First-principles data

According to PBEsol ΔSCF on r2SCAN+rVV10 geometries, a surface Al atom (bonded to 4 O, and to Cl of the adsorbate; 1.0 Å below the adsorbate-free surface's top heavy atom) beside reacted AlMe2Cl (split into C2H6Al (on Al and O) and Cl (on Al)) on clean amorphous Al2O3 surface (coverage 0.90 per nm²) (remark: its lab check passed, but had no case like this; one small patch, and a learned potential made the glass; its calibration, in a metal, may not carry over; other products may be lower) has an EB(Al 2p3/2) (adsorbate-free surface E_vac = 0, calibrated to one experimental line) of 80.13 eV.